{"formula": "interfacial diffusion of O at the Mo(110)/TiN(111) coincidence interface with N-terminated TiN", "case": "14:13 heterointerface supercell, azimuthal angle 0.8°, misfit strain of 0.2% and -2.7% accommodated in TiN", "xc": "GGA-PBEsol", "remark": "the same calculation in r2SCAN missed its lab check; an idealized interface", "migration barrier of the interstitial O (along [-111]) [eV]": 1.70, "migration barrier of the interstitial O (along [1-12]) [eV]": 1.70}